DFT results

According to r2SCAN+rVV10, lone Ti adatom on a suspended 1H-MoS2 sheet, one layer thick, with a 21.8° tilt boundary of pentagons and heptagons with S-S bonds (remark: this method missed its lab check) has a depth of the deepest binding site below the free-atom energy (positive if bound) of 7.00 eV, an energy at the most stable site relative to bulk Ti of -2.13 eV and an energy at the most stable site relative to an adatom on the pristine sheet of -4.56 eV.
According to HSE06+rVV10 on r2SCAN+rVV10 geometries, single Y atom on freestanding monolayer 1H-MoS2 with an O_S substitutional defect in the upper face (remark: the same calculation in r2SCAN+rVV10 missed its lab check) has a depth of the deepest binding site below the free-atom energy (positive if bound) of 4.26 eV, a ΔETS for atom permeation, referenced to the gas-phase atom of 0.14 eV, an energy at the most stable site relative to an adatom on the pristine sheet of -1.67 eV and a relative energy of the pass-through transition state (zero: adatom on pristine sheet) of 2.73 eV.
According to rev-vdW-DF2 on r2SCAN+rVV10 geometries, one Au atom on free-standing monolayer 1T-TiS2 with two S vacancies, one in each face and as close as they can be (remark: the same calculation in r2SCAN+rVV10 missed its lab check; the empty opening is metastable) has a depth of the deepest binding site below the free-atom energy (positive if bound) of 3.36 eV, a ΔETS for atom permeation, referenced to the gas-phase atom of -2.08 eV, an energy at the most stable site relative to an adatom on the pristine sheet of -1.69 eV and a relative energy of the pass-through transition state (zero: adatom on pristine sheet) of -0.40 eV.
At the r2SCAN+rVV10 level, a lone rhodium (Rh) atom on free-standing monolayer hexagonal BN with a single B vacancy whose 3 surrounding atoms are O-substituted (remark: this method missed its lab check) shows a depth of the deepest binding site below the free-atom energy (positive if bound) of 1.05 eV, a ΔETS for atom permeation, referenced to the gas-phase atom of 0.70 eV, an energy at the most stable site relative to bulk Rh of 4.73 eV, an E_f of the penetration transition state (μ_Rh = bulk Rh) of 6.49 eV, an energy at the most stable site relative to an adatom on the pristine sheet of -0.05 eV and a relative energy of the pass-through transition state (zero: adatom on pristine sheet) of 1.70 eV.
At the r2SCAN level, the complex of an interstitial C atom and a substitutional S_Cu defect in copper in Fm-3m (supercell with 108 lattice sites) (remark: not checked against measurements) shows a binding energy Eb in the most energetically favorable arrangement identified (positive values indicate attraction) of 0.095 eV.
At the rev-vdW-DF2 on r2SCAN+rVV10 geometries level, single Ta adatom on a free-standing h-BN monolayer containing a single B vacancy (remark: the same calculation in r2SCAN+rVV10 missed its lab check) shows a depth of the deepest binding site below the free-atom energy (positive if bound) of 11.76 eV, a ΔETS for atom permeation, referenced to the gas-phase atom of -10.60 eV, an energy at the most stable site relative to an adatom on the pristine sheet of -11.09 eV and a relative energy of the pass-through transition state (zero: adatom on pristine sheet) of -9.94 eV.
According to r2SCAN+rVV10, one Pd atom on free-standing pristine graphene, at 2% biaxial tension (remark: this method missed its lab check) has a depth of the deepest binding site below the free-atom energy (positive if bound) of 1.65 eV, a ΔETS for atom permeation, referenced to the gas-phase atom of 8.64 eV, an energy at the most stable site relative to bulk Pd of 2.79 eV and an E_f of the penetration transition state (μ_Pd = bulk Pd) of 13.08 eV.
At the r2SCAN+rVV10 level, single Cu adatom on a free-standing pristine 1H-MoSe2 monolayer (remark: this method missed its lab check) shows a depth of the deepest binding site below the free-atom energy (positive if bound) of 1.62 eV, a ΔETS for atom permeation, referenced to the gas-phase atom of 0.42 eV, an energy at the most stable site relative to bulk Cu of 2.52 eV and an E_f of the penetration transition state (μ_Cu = bulk Cu) of 4.56 eV.
According to PBEsol on rescaled r2SCAN geometries, the Ti_Al-N_i pair in aluminum in Fm-3m (supercell with 108 lattice sites) (remark: not checked against measurements; takes r2SCAN's k-mesh correction, which is too large for this functional; the interaction reaches far, so further shells and periodic images may matter) has a binding energy Eb in the most energetically favorable arrangement identified (positive values indicate attraction) of 0.143 eV.
According to HSE06+rVV10 on r2SCAN+rVV10 geometries, single Pb adatom on free-standing pristine graphene (remark: the same calculation in r2SCAN+rVV10 missed its lab check) has a depth of the deepest binding site below the free-atom energy (positive if bound) of 0.46 eV and a ΔETS for atom permeation, referenced to the gas-phase atom of 12.84 eV.
According to r2SCAN+rVV10, one Pd atom on free-standing monolayer 1H-MoSe2 with one Se vacancy in the upper face (remark: this method missed its lab check) has a depth of the deepest binding site below the free-atom energy (positive if bound) of 4.61 eV, a ΔETS for atom permeation, referenced to the gas-phase atom of 0.16 eV, an energy at the most stable site relative to bulk Pd of -0.17 eV, an E_f of the penetration transition state (μ_Pd = bulk Pd) of 4.60 eV, an energy at the most stable site relative to an adatom on the pristine sheet of -2.12 eV and a relative energy of the pass-through transition state (zero: adatom on pristine sheet) of 2.65 eV.
According to r2SCAN+rVV10, an Hf adatom on suspended graphene with a double vacancy in which 4 of the edge carbons are substituted by N (remark: this method missed its lab check) has a depth of the deepest binding site below the free-atom energy (positive if bound) of 9.51 eV, a ΔETS for atom permeation, referenced to the gas-phase atom of -8.16 eV, an energy at the most stable site relative to bulk Hf of -2.83 eV, an E_f of the penetration transition state (μ_Hf = bulk Hf) of -1.47 eV, an energy at the most stable site relative to an adatom on the pristine sheet of -7.88 eV and a relative energy of the pass-through transition state (zero: adatom on pristine sheet) of -6.52 eV.
At the r2SCAN+rVV10 level, one Fe atom on free-standing monolayer graphene with a pore from four removed atoms (one C and its three nearest neighbours) edged by 6 atoms each bearing one H (remark: this method missed its lab check) shows a depth of the deepest binding site below the free-atom energy (positive if bound) of 1.82 eV, a ΔETS for atom permeation, referenced to the gas-phase atom of -0.82 eV, an energy at the most stable site relative to bulk Fe of 3.07 eV, an E_f of the penetration transition state (μ_Fe = bulk Fe) of 4.07 eV, an energy at the most stable site relative to an adatom on the pristine sheet of -1.16 eV and a relative energy of the pass-through transition state (zero: adatom on pristine sheet) of -0.16 eV.
At the RPBE on r2SCAN+rVV10 geometries level, single Nb adatom on a free-standing pristine 1T-SnS2 monolayer (remark: the same calculation in r2SCAN+rVV10 missed its lab check; may not be converged) shows a depth of the deepest binding site below the free-atom energy (positive if bound) of 7.40 eV and a ΔETS for atom permeation, referenced to the gas-phase atom of -3.70 eV.
According to rev-vdW-DF2 on r2SCAN+rVV10 geometries, one Sb atom on free-standing monolayer 1T-ZrS2 with one S vacancy in the upper face (remark: the same calculation in r2SCAN+rVV10 missed its lab check; may not be converged) has a depth of the deepest binding site below the free-atom energy (positive if bound) of 2.81 eV, a ΔETS for atom permeation, referenced to the gas-phase atom of 0.54 eV, an energy at the most stable site relative to an adatom on the pristine sheet of -1.87 eV and a relative energy of the pass-through transition state (zero: adatom on pristine sheet) of 1.48 eV.
According to HSE06+rVV10 on r2SCAN+rVV10 geometries, an Ca adatom on suspended graphene with a double vacancy in which 4 of the edge carbons are substituted by O (remark: the same calculation in r2SCAN+rVV10 missed its lab check) has a depth of the deepest binding site below the free-atom energy (positive if bound) of 2.53 eV, a ΔETS for atom permeation, referenced to the gas-phase atom of -0.72 eV, an energy at the most stable site relative to an adatom on the pristine sheet of -1.63 eV and a relative energy of the pass-through transition state (zero: adatom on pristine sheet) of 0.18 eV.